DFT results

DFT-PBEsol predicts that SnSi3 (space group Fmm2) (+0.5% biaxial strain in the (001) plane) has a bulk modulus of 67 GPa. PET-OMAD-S (machine-learned potential) gives Cu3In2GaO6 (space group C2/m) a bulk modulus of 141 GPa.